Simulation summary

Task: estimate the LAK on r2SCAN geometries result for a Zn atom (bonded to 4 O; 3.13 Å from the defect) at an O vacancy holding one H (charge +1; as H on metal; the missing O was bonded to 1 In, 1 Ga and 2 Zn; nearest metals Zn at 1.7 Å, Zn at 1.9 Å, Ga at 2.2 Å, In at 2.5 Å and Zn at 3.1 Å) in a-InGaZnO4 at a low density of 4.75 g/cm³ (remark: such values missed their lab check; a learned potential made the glass).
Answer: ⁶⁷Zn quadrupole coupling constant (C_Q) 32.4 MHz